Simulation summary

r2SCAN+rVV10 gives HfTlRbS$_3$ in P2$_1$/m an average Bader volume of Rb of 26.8 Å^3, an average Bader volume of Tl of 28.6 Å^3, an average Bader volume of Hf of 12.6 Å^3 and an average Bader volume of S of 29.1 Å^3.